First-principles data

PET-OMAD-S (machine-learned potential) predicts that CdZnPbGeAs4 (I-4) has an elastic Debye temperature of 223.1 K.
GGA-PBEsol gives Hf5TaC6 (C2/m) an elastic Debye temperature of 565.9 K.
GGA-PBEsol predicts that YCuOSe (P4/nmm) has an elastic Debye temperature of 335.3 K.
HSE06 gives Ca2GeO4 (Fddd) an elastic Debye temperature of 487.8 K.
GGA-PBEsol gives KLiPdCl6 (P312) an elastic Debye temperature of 181.2 K.
GGA-PBEsol predicts that YSc2Cu (Cmcm) has an elastic Debye temperature of 269.8 K.
HSE06 predicts that BaAgO2 (Cmmm) has an elastic Debye temperature of 345.2 K.
HSE06 predicts that ordered Ga0.5Al0.5P0.75As0.25 (Cmm2) has an elastic Debye temperature of 457.4 K.
GGA-PBEsol predicts that ordered NaIn0.5Ga0.5Se2 (I-4) has an elastic Debye temperature of 153.1 K.
PET-MAD-S 1.6+D3(BJ) (machine-learned potential) predicts that Cu2HgSiTe4 (Pmn21) has an elastic Debye temperature of 201.8 K.
GGA-PBEsol gives Au3In5Sb (Imm2) an elastic Debye temperature of 166.0 K.
EAM (force field) gives Fe6Co2Pt (Immm) an elastic Debye temperature of 411.9 K.
GGA-PBEsol predicts that Zr2VN2 (C2/m) has an elastic Debye temperature of 620.7 K.
GGA-PBEsol predicts that Ba2PbF6 (Immm) has an elastic Debye temperature of 257.4 K.
Stillinger-Weber (force field) predicts that ordered Zn0.5Hg0.5Se (Cm) has an elastic Debye temperature of 204.4 K.
GGA-PBEsol predicts that AuSn4Sb3 (Pmn21) has an elastic Debye temperature of 148.1 K.